HSE gives BiCs$_{4}$Li$_{2}$Sb [P$\bar{6}$m2] a calculated smallest direct band-gap energy E$_{g}$,dir of 1.01 eV, a calculated fundamental gap including spin–orbit effects of 0.55 eV and a calculated E$_{g}$^dir (with SOC) of 0.55 eV.